Computed values

Crystal	Space group	Case	Method	Result	experimental value
ordered HgSe0.75Te0.25	R3m	(11-20)-plane biaxial strain: +1.2%	DFT (r2SCAN)	lowest Γ-point phonon frequency excluding acoustic modes (imaginary reported as negative) 16.91 cm-1	-
AlV5	Cmmm	at a pressure of 10 GPa	PET-OMat-S (machine-learned potential)	lowest Γ-point phonon frequency excluding acoustic modes (imaginary reported as negative) 155.2 cm-1	-
HgBaRbSb	F-43m	-	vdW-DF3-opt2	lowest Γ-point phonon frequency excluding acoustic modes (imaginary reported as negative) 45.51 cm-1	-
HgZnTe2	I-42d	at 4.5 GPa	HISS	lowest Γ-point phonon frequency excluding acoustic modes (imaginary reported as negative) 27.30 cm-1	-
InScNa2Cl6	R3	at the lattice parameters of Na2ScInBr6	DFT (r2SCAN)	lowest Γ-point phonon frequency excluding acoustic modes (imaginary reported as negative) 28.25 cm-1; average ε∞ 2.821; isotropically averaged refractive index n(λ → ∞) 1.679; ne − no -0.030	-
MgCuAg2	Pmm2	-	DFT (r2SCAN)	lowest Γ-point phonon frequency excluding acoustic modes (imaginary reported as negative) 102.8 cm-1	-
HgCdZn2S3Se	Amm2	(100)-plane biaxial strain: +2.25%	hybrid DFT (HSE06)	lowest Γ-point phonon frequency excluding acoustic modes (imaginary reported as negative) 33.35 cm-1	-
uzonite (tetraarsenic pentasulfide)	-	at a pressure of 4 GPa	PET-MAD-S 1.6+D3(BJ) (machine-learned potential)	lowest Γ-point phonon frequency excluding acoustic modes (imaginary reported as negative) 35.07 cm-1	-
Cu2HgPbS4	I-42m	-	WC	lowest Γ-point phonon frequency excluding acoustic modes (imaginary reported as negative) 42.65 cm-1	-
Sn6S5Te	C2/m	-	DFT (PBEsol)	lowest Γ-point phonon frequency excluding acoustic modes (imaginary reported as negative) -42.68 cm-1	-
Cu3Au-type InPt3	-	+1.6% biaxial strain in (111), no Poisson relaxation	DFT (r2SCAN)	lowest Γ-point phonon frequency excluding acoustic modes (imaginary reported as negative) 86.69 cm-1	-
Al2NP	Pmn2_1	(001)-plane biaxial strain: +2%	DFT (r2SCAN)	lowest Γ-point phonon frequency excluding acoustic modes (imaginary reported as negative) 109.8 cm-1; average κL at 300 K 27.92 W m-1 K-1; isotropic average of the lattice thermal conductivity tensor at 300 K in the absence of isotopic disorder 27.93 W m-1 K-1	-
CsRbHCl	R3m	+1.6% biaxial strain in the (0001) plane	hybrid DFT (HSE06)	lowest Γ-point phonon frequency excluding acoustic modes (imaginary reported as negative) 46.40 cm-1	-
CoMg	P4/mmm	-	DFT (LDA)	lowest Γ-point phonon frequency excluding acoustic modes (imaginary reported as negative) 238.7 cm-1	-
quicklime	-	-0.8% axial strain in the [110] direction	DFT (LDA)	lowest Γ-point phonon frequency excluding acoustic modes (imaginary reported as negative) 285.6 cm-1; average ε∞ 3.883; isotropically averaged refractive index n(λ → ∞) 1.971	unstrained CaO (Fm-3m): electronic permittivity = 3.28 (square of refractive index), refractive index = 1.838 (free lime in clinker)
Cd2NiCo	P4/mmm	-	DFT (r2SCAN)	lowest Γ-point phonon frequency excluding acoustic modes (imaginary reported as negative) 61.81 cm-1	-
Sn3Se4	Pbam	at the lattice parameters of Pb3Se4	DFT (PBEsol)	lowest Γ-point phonon frequency excluding acoustic modes (imaginary reported as negative) 22.93 cm-1	-
D019 Fe3Sn	P63/mmc	+1% uniaxial strain along [1-100]	DFT (PBEsol)	lowest Γ-point phonon frequency excluding acoustic modes (imaginary reported as negative) 107.1 cm-1	-
TiZr3O	Pm-3m	-	HISS	lowest Γ-point phonon frequency excluding acoustic modes (imaginary reported as negative) 142.4 cm-1	-
ordered Sn0.375Si0.125Ge0.5	Cm	-1.5% axial strain in the [001] direction	DFT (r2SCAN)	lowest Γ-point phonon frequency excluding acoustic modes (imaginary reported as negative) 37.07 cm-1	-
Be2Cd3S4Te	R3m	-	DFT (PBEsol)	lowest Γ-point phonon frequency excluding acoustic modes (imaginary reported as negative) 30.83 cm-1	-
Cd5HgSTe5	P3m1	-	Stillinger-Weber (force field)	lowest Γ-point phonon frequency excluding acoustic modes (imaginary reported as negative) 24.98 cm-1	-
NaCsSeF6	P312	+2% biaxial strain in (0001), no Poisson relaxation	DFT (r2SCAN)	lowest Γ-point phonon frequency excluding acoustic modes (imaginary reported as negative) 27.71 cm-1; average ε∞ 2.041; isotropically averaged refractive index n(λ → ∞) 1.429; ne − no -0.008	-
Ga4InP3As2	R3m	-	SevenNet-0+D3(BJ) (machine-learned potential)	lowest Γ-point phonon frequency excluding acoustic modes (imaginary reported as negative) 38.53 cm-1	-
PtNa2Se2	Cmc2_1	-	DFT (r2SCAN)	lowest Γ-point phonon frequency excluding acoustic modes (imaginary reported as negative) 21.66 cm-1	-
ZnRh2Mo	P4/mmm	-	vdW-DF2	lowest Γ-point phonon frequency excluding acoustic modes (imaginary reported as negative) 113.5 cm-1	-
Al5PtRu4	P4/mmm	at the lattice parameters of Co4PtAl5	DFT (r2SCAN)	lowest Γ-point phonon frequency excluding acoustic modes (imaginary reported as negative) 84.88 cm-1	-
CoIrRuNb	Pmmm	+1.6% biaxial strain in (001), no Poisson relaxation	DFT (PBEsol)	lowest Γ-point phonon frequency excluding acoustic modes (imaginary reported as negative) 134.7 cm-1	-
A15 IrMo3	-	-1% axial strain in the [111] direction	DFT (PBEsol)	lowest Γ-point phonon frequency excluding acoustic modes (imaginary reported as negative) 88.82 cm-1	-
In4N2PSb	P3m1	(0001)-plane biaxial strain: -2%	DFT (r2SCAN)	lowest Γ-point phonon frequency excluding acoustic modes (imaginary reported as negative) 24.89 cm-1	-
W4ZrSc	F-43m	(111)-plane biaxial strain: -2.25%	PET-OMAD-S (machine-learned potential)	lowest Γ-point phonon frequency excluding acoustic modes (imaginary reported as negative) 137.5 cm-1	-
HfIn2Zn	I-4m2	-	DFT (r2SCAN)	lowest Γ-point phonon frequency excluding acoustic modes (imaginary reported as negative) 52.20 cm-1	-